First-principles data

PBEsol gives LiNbO2S [Cc] a unit-cell edge length a of 9.527 Å, a unit cell dimension b of 5.649 Å, a unit-cell parameter c of 6.137 Å, a density of 4.122 g/cc, a nearest-neighbor distance averaged over all atoms of 2.000 Å and an angle β between the conventional lattice vectors a and c of 126.9 °.

MACE-MPA-0 (machine-learned potential) predicts that ScBSb2 [Pmma] (remark: doubtful: it includes the strain energy of another functional's geometry) has a formation energy per atom of 0.19 eV per atom.

LDA gives AlB5As6 [Amm2] (remark: doubtful) a density of electronic states g(E) within roughly 0.4 eV on either side of the Fermi level of 0.074 states/eV per atom.

PBEsol predicts that TaNbSb2O10 [Pm] has a V/N of 13.8 Å3/atom.

PBEsol gives HfMn₂V [Fm3̄m] (remark: without LO-TO splitting) a top zone-centre optical mode of 249 1/cm.

PBEsol predicts that Al₂GaN₄Sc [Cm] (+0.8% isotropic strain within the (010) plane) has a ΔE vs. the undeformed cell of 1.516 meV atom⁻¹ and an average in-plane stress (tensile positive) of 2.588 GPa.

GW (G0W0 from PBE) predicts that CaCl2 [Fm-3m] has a calculated bandgap of 7.62 eV. Experimentally, CaCl2 (Pnnm) has a band gap of 10.5 eV (single crystal, XPS and quantum yield).

PBEsol predicts that AuScSe₂ [P3m1] has a unit-cell edge length a of 4.276 Å, a unit-cell parameter c of 6.206 Å, a density of 6.756 g/cc, a nearest-neighbor distance averaged over all atoms of 2.590 Å, a shortest Se–X distance (X in the first shell) of 2.554 Å and a distance from selenium to the furthest atom in its first coordination sphere of 2.648 Å.